Simulation summary

rev-vdW-DF2 run on Ru(CH3)Cp(CO)2 adsorbed on Ru(0001) precovered with 10.1 H per nm², 1.59 nm² cell (remark: this method missed its lab check on clean surfaces; the search may have missed a lower arrangement of the layer) finished: adsorbate binding energy (negative = attractive) = -2.50 eV
rev-vdW-DF2 run on TiBr4 adsorbed on Si-terminated C54-TiSi2(111) precovered with 5.9 I per nm², 1.36 nm² cell (remark: this method missed its lab check on clean surfaces; the layer has a lower arrangement that the search missed) finished: adsorbate binding energy (negative = attractive) = -0.51 eV
rev-vdW-DF2 run on Mo(PhEt)2 adsorbed on Mo(321) precovered with 0.6 PhEt per nm², 1.67 nm² cell, PhEt: ethylbenzene (remark: this method missed its lab check on clean surfaces; an adsorbate's ring lies on the surface, and has nearly left its metal) finished: adsorbate binding energy (negative = attractive) = -5.55 eV, ΔΔE_ads vs. clean surface (positive = weaker binding) = 0.20 eV
rev-vdW-DF2//r²SCAN+rVV10 run on MoO2Cl2 adsorbed on fluorinated monoclinic ZrO2(001), with 7.5 bridging F per nm², coverage 0.93 per nm², intact (remark: not checked against measurements) finished: electronic adsorption energy ΔE_ads, exothermic negative = -1.64 eV
optB88-vdW//rev-vdW-DF2 run on I(ads) on CoSi2(111) (Si termination, Co precoverage 5.4 nm⁻²), 1.12 nm² cell (remark: the same calculation in rev-vdW-DF2 missed its lab check on clean surfaces) finished: adsorbate binding energy (negative = attractive) = -3.11 eV, ΔΔE_ads vs. clean surface (positive = weaker binding) = -0.65 eV
r²SCAN+rVV10//rev-vdW-DF2 run on CH3 on Al/Ni-terminated NiAl(110) in the presence of preadsorbed Al(CH3) (3.2 × 10¹⁴ cm⁻²), 0.94 nm² cell (remark: the same calculation in rev-vdW-DF2 missed its lab check on clean surfaces) finished: adsorbate binding energy (negative = attractive) = -1.62 eV, ΔΔE_ads vs. clean surface (positive = weaker binding) = 0.07 eV
optB88-vdW//rev-vdW-DF2 run on Rh(CH2CHCH2)3 adsorbed on Rh(111) precovered with 3.8 N per nm², 1.57 nm² cell (remark: the same calculation in rev-vdW-DF2 missed its lab check on clean surfaces) finished: adsorbate binding energy (negative = attractive) = -1.53 eV
optB88-vdW//rev-vdW-DF2 run on NO adsorbed on Al/Cu-terminated η2-CuAl(001) (axes b < c < a) (remark: the same calculation in rev-vdW-DF2 missed its lab check) finished: adsorbate binding energy (negative = attractive) = -2.79 eV, formation energy E_f with respect to gaseous NH3, H2O and H2 = 1.31 eV